{"formula": "isolated neutral B–Hf atom pair", "case": "lowest electronic state found, head-on collision, by centre-of-mass energy", "xc": "scalar-relativistic LDA", "remark": "not checked against measurements; lacks spin-orbit coupling, which matters here", "distance of closest approach (at 1 eV) [Å]": 1.460, "distance of closest approach (at 3 eV) [Å]": 1.386, "distance of closest approach (at 10 eV) [Å]": 1.231, "distance of closest approach (at 30 eV) [Å]": 1.036, "distance of closest approach (at 100 eV) [Å]": 0.812, "distance of closest approach (at 300 eV) [Å]": 0.607}
{"formula": "isolated neutral Ar–K atom pair", "case": "lowest electronic state found, head-on collision, by centre-of-mass energy", "xc": "scalar-relativistic MP2", "remark": "not checked against measurements", "distance of closest approach (at 1000 eV) [Å]": 0.4621, "distance of closest approach (at 3000 eV) [Å]": 0.2989}